Calculated properties

When rutile TiO2 with 2 Y for Ti and 1 O vacancy in 8 formula units (lowest arrangement found, (110) film clamped to the lattice of RuO2, space group Cm, the ideal rutile cell's axes a ≤ b, single domain at 0 K and fixed strain) is calculated with r2SCAN+rVV10 with PBEsol's Born charges and ε∞ (remark: this method missed its lab check; the rutile cell is partly reconstructed; for one orientation of the dopants; the cell is polar, so this may be a frozen ferroelectric's response; undoped rutile TiO2 comes out much too soft), the lowest principal static dielectric constant is 13.3, the middle eigenvalue of the static dielectric tensor is 40.2 and the max. principal static k-value is 48.6.
We ran LDA on TiO2:Ca (rutile, 1 Ca_Ti + 1 V_O in 12 f.u.) (lowest arrangement found, stress-free, space group Pm, the ideal rutile cell's axes a ≤ b, single domain at 0 K and fixed strain) (remark: the same calculation in r2SCAN+rVV10 missed its lab check; the rutile cell is partly reconstructed; the rutile cell can't hold a distortion that may lower it; functionals disagree on whether it's polar; the cell is polar, so this may be a frozen ferroelectric's response; undoped rutile TiO2 comes out much too soft) and found that its lowest principal static dielectric constant is 88.0, its middle eigenvalue of the static dielectric tensor is 145 and its max. principal static k-value is 199.
We ran GGA-PBEsol on a rutile cell of 8 TiO2 formula units with 2 Ti replaced with Al and 2 Li inserted interstitially (minimum-energy configuration among those tried, relaxed to σ = 0, SG C2, ideal rutile axes a ≤ b, one domain, 0 K, constant strain) (remark: the same calculation in r2SCAN+rVV10 missed its lab check; undoped rutile TiO2 comes out much too soft) and found that its lowest principal static dielectric constant is 19.4, its middle eigenvalue of the static dielectric tensor is 40.2 and its max. principal static k-value is 55.4.
When rutile TiO2 with 1 Ca for Ti and 2 interstitial H in 8 formula units (lowest arrangement found, stress-free, space group Cm, the ideal rutile cell's axes a ≤ b, single domain at 0 K and fixed strain) is calculated with LDA (remark: the same calculation in r2SCAN+rVV10 missed its lab check; undoped rutile TiO2 comes out much too soft), the lowest principal static dielectric constant is 29.8, the middle eigenvalue of the static dielectric tensor is 48.2 and the max. principal static k-value is 93.0.
We ran GGA-PBEsol on La/Sc co-substituted Sr2TiO4 (Ruddlesden-Popper phase, 2 La replacing Sr and 2 Sc replacing Ti in 4 f.u.) (lowest arrangement found, stress-free, space group Pc, the ideal Ruddlesden-Popper cell's axes a ≤ b, single domain at 0 K and fixed strain) (remark: the same calculation in r2SCAN+rVV10 missed its lab check) and found that its lowest principal static dielectric constant is 20.1, its middle eigenvalue of the static dielectric tensor is 27.8 and its max. principal static k-value is 32.3.
When perovskite SrTiO3 with 1 Hf for Ti in 4 formula units ((001) film at -1% biaxial strain, space group P1, pseudocubic axes a ≤ b, single domain at 0 K and fixed strain) is calculated with LDA (remark: the same calculation in r2SCAN+rVV10 missed its lab check; functionals give different space groups; for one orientation of the dopants; the cell is polar, so this may be a frozen ferroelectric's response; omits the quantum motion that keeps real SrTiO3 non-polar), the lowest principal static dielectric constant is 48.1, the middle eigenvalue of the static dielectric tensor is 191 and the max. principal static k-value is 203.
We ran LDA on the perovskite phase of BiScO3 (R3c, fully optimized at zero pressure, pseudocubic axes ordered a ≤ b ≤ c, single-domain fixed-cell response at 0 K) (remark: not checked against measurements; the cell is polar, so this may be a frozen ferroelectric's response) and found that its lowest principal static dielectric constant is 27.7, its middle eigenvalue of the static dielectric tensor is 46.2 and its max. principal static k-value is 46.3.
When a perovskite SrTiO3/BaZrO3 (001) superlattice (1 and 1 cation planes in turn, stress-free, space group Pc, pseudocubic axes a ≤ b, single domain at 0 K and fixed strain) is calculated with GGA-PBEsol (remark: the same calculation in r2SCAN+rVV10 missed its lab check; the cell is polar, so this may be a frozen ferroelectric's response; omits the quantum motion that keeps real SrTiO3 non-polar), the lowest principal static dielectric constant is 33.1, the middle eigenvalue of the static dielectric tensor is 46.4 and the max. principal static k-value is 53.6.
When a rutile cell of 8 TiO2 formula units with substitution of 1 In for Ti and 1 F for O (most stable arrangement identified, unstressed, Cm (No. 8), ideal rutile frame with a ≤ b, mechanically clamped monodomain at 0 K) is calculated with GGA-PBEsol (remark: the same calculation in r2SCAN+rVV10 missed its lab check; a very soft mode makes the permittivity uncertain along one axis; the cell is polar, so this may be a frozen ferroelectric's response; undoped rutile TiO2 comes out much too soft), the lowest principal static dielectric constant is 71.6, the middle eigenvalue of the static dielectric tensor is 183 and the max. principal static k-value is 402.
When TiO2 in the rutile structure with Ge occupying 1 of the Ti sites in 8 formula units (film with 0% biaxial strain in the (001) plane, C2/m symmetry, ideal rutile frame with a ≤ b, single-domain state at constant strain and 0 K) is calculated with GGA-PBEsol (remark: the same calculation in r2SCAN+rVV10 missed its lab check; undoped rutile TiO2 comes out much too soft), the lowest principal static dielectric constant is 97.9, the middle eigenvalue of the static dielectric tensor is 184 and the max. principal static k-value is 202.
We ran r2SCAN+rVV10 with PBEsol's Born charges and ε∞ on rutile TiO2 with 1 Al for Ti and 1 F for O in 16 formula units (lowest arrangement found, stress-free, space group Cm, the ideal rutile cell's axes a ≤ b, single domain at 0 K and fixed strain) (remark: this method missed its lab check; the cell is polar, so this may be a frozen ferroelectric's response; undoped rutile TiO2 comes out much too soft) and found that its lowest principal static dielectric constant is 139, its middle eigenvalue of the static dielectric tensor is 153 and its max. principal static k-value is 325.
We ran GGA-PBEsol on RP-structured Sr3Hf2O7 (stress-free, space group Cmc21, the ideal Ruddlesden-Popper cell's axes a ≤ b, single domain at 0 K and fixed strain) (remark: not checked against measurements) and found that its lowest principal static dielectric constant is 17.7, its middle eigenvalue of the static dielectric tensor is 24.4 and its max. principal static k-value is 32.8.
When a rutile TiO2/SnO2 (001) superlattice (7 and 1 cation planes in turn, stress-free, space group Pmna, the ideal rutile cell's axes a ≤ b, single domain at 0 K and fixed strain) is calculated with r2SCAN+rVV10 with PBEsol's Born charges and ε∞ (remark: this method missed its lab check; undoped rutile TiO2 comes out much too soft), the lowest principal static dielectric constant is 197, the middle eigenvalue of the static dielectric tensor is 206 and the max. principal static k-value is 207.
We ran r2SCAN+rVV10 with PBEsol's Born charges and ε∞ on the perovskite phase of LaScO3 ((111) film at 0% biaxial strain, space group Pnma, pseudocubic axes a ≤ b ≤ c, single domain at 0 K and fixed strain) (remark: not checked against measurements; functionals give different space groups) and found that its lowest principal static dielectric constant is 29.5, its middle eigenvalue of the static dielectric tensor is 30.1 and its max. principal static k-value is 31.6.
We ran LDA on anatase TiO2 with 2 W for Ti and 1 Ti vacancy in 8 formula units (lowest arrangement found, stress-free, space group P2, the ideal anatase cell's axes a ≤ b, single domain at 0 K and fixed strain) (remark: the same calculation in r2SCAN+rVV10 missed its lab check) and found that its lowest principal static dielectric constant is 17.9, its middle eigenvalue of the static dielectric tensor is 47.1 and its max. principal static k-value is 57.1.
When the perovskite phase of CdZrO3 (R3c, fully optimized at zero pressure, pseudocubic axes ordered a ≤ b ≤ c, single-domain fixed-cell response at 0 K) is calculated with r2SCAN+rVV10 with PBEsol's Born charges and ε∞ (remark: not checked against measurements), the lowest principal static dielectric constant is 24.3, the middle eigenvalue of the static dielectric tensor is 24.3 and the max. principal static k-value is 32.6.
We ran r2SCAN+rVV10 with PBEsol's Born charges and ε∞ on a perovskite (BaTiO3)_8 cell with Sc occupying 1 and Ta occupying 1 of the Ti positions (T = 0 K, single domain, strain fixed at the zero-stress geometry, most favorable configuration found, SG Cm, pseudocubic a ≤ b ≤ c) (remark: this method missed its lab check; the cell is polar, so this may be a frozen ferroelectric's response) and found that its lowest principal static dielectric constant is 27.5, its middle eigenvalue of the static dielectric tensor is 60.5 and its max. principal static k-value is 68.5.
We ran GGA-PBEsol on TiO2 with a rutile-type crystal structure ((111) film at 50% of the full misfit strain on WO2, space group C2/c, ideal rutile axes with a ≤ b, single domain, T = 0 K, constant strain) (remark: the same calculation in r2SCAN+rVV10 missed its lab check; undoped rutile TiO2 comes out much too soft) and found that its lowest principal static dielectric constant is 91.4, its middle eigenvalue of the static dielectric tensor is 144 and its max. principal static k-value is 317.
When TiO2 in the rutile structure with Sn occupying 1 of the Ti sites in 8 formula units ((110) film clamped to the lattice of IrO2, space group P1, the ideal rutile cell's axes a ≤ b, single domain at 0 K and fixed strain) is calculated with r2SCAN+rVV10 with PBEsol's Born charges and ε∞ (remark: this method missed its lab check; the cell is polar, so this may be a frozen ferroelectric's response; undoped rutile TiO2 comes out much too soft), the lowest principal static dielectric constant is 115, the middle eigenvalue of the static dielectric tensor is 153 and the max. principal static k-value is 820.
We ran GGA-PBEsol on rutile TiO2 with 2 Al for Ti and 1 O vacancy in 16 formula units (lowest arrangement found, stress-free, space group Cm, the ideal rutile cell's axes a ≤ b, single domain at 0 K and fixed strain) (remark: the same calculation in r2SCAN+rVV10 missed its lab check; functionals disagree over twofold along one direction; functionals disagree on whether it's polar; the cell is polar, so this may be a frozen ferroelectric's response; undoped rutile TiO2 comes out much too soft) and found that its lowest principal static dielectric constant is 71.0, its middle eigenvalue of the static dielectric tensor is 154 and its max. principal static k-value is 292.
When the perovskite phase of CaZrO3 ((110) thin film, 0% in-plane biaxial strain, P-1, pseudocubic setting with a ≤ b, single domain, clamped cell, 0 K) is calculated with GGA-PBEsol (remark: not checked against measurements), the lowest principal static dielectric constant is 30.5, the middle eigenvalue of the static dielectric tensor is 33.1 and the max. principal static k-value is 67.3.
We ran r2SCAN+rVV10 with PBEsol's Born charges and ε∞ on anatase TiO2 with 1 Ga for Ti and 1 interstitial H in 8 formula units (lowest arrangement found, stress-free, space group P1, the ideal anatase cell's axes a ≤ b, single domain at 0 K and fixed strain) (remark: this method missed its lab check) and found that its lowest principal static dielectric constant is 23.2, its middle eigenvalue of the static dielectric tensor is 49.2 and its max. principal static k-value is 54.3.
We ran LDA on the perovskite phase of SrZrO3 ((111)-oriented single-domain P21/c film, misfit strain u_m = +2%, pseudocubic axes ordered a ≤ b ≤ c, 0 K, fixed-strain boundary conditions) (remark: not checked against measurements) and found that its lowest principal static dielectric constant is 32.6, its middle eigenvalue of the static dielectric tensor is 35.9 and its max. principal static k-value is 41.9.
We ran LDA on TiO2:Al (rutile, 2 Al_Ti + 1 V_O in 8 f.u.) (min-energy config. found, (100) film, -2% biaxial strain, SG P1, ideal rutile axes, monodomain, 0 K, const. strain) (remark: the same calculation in r2SCAN+rVV10 missed its lab check; undoped rutile TiO2 comes out much too soft) and found that its lowest principal static dielectric constant is 26.1, its middle eigenvalue of the static dielectric tensor is 38.9 and its max. principal static k-value is 54.3.